Simulation summary

We ran r²SCAN on Ca₃Rh₄Ge₄ (calcium rhodium germanide) (I4̄3m) and found that its ΔH_f is -0.83 eV atom⁻¹.